First-principles data

PBE0-D3(BJ)//ωB97X-D3(BJ) run on the gas-phase dissociative ionization e⁻ + SiH3(NEtMe) → SiH2(NEtMe)⁺ + H + 2 e⁻ (remark: not checked against measurements) finished: thermochemical threshold energy at 0 K = 9.85 eV
r2SCAN-D4//ωB97X-D3(BJ) run on gas-phase dissociative electron attachment e⁻ + Li(allyl) → Li⁻ + allyl (remark: not checked against measurements) finished: thermochemical threshold energy at 0 K = 1.53 eV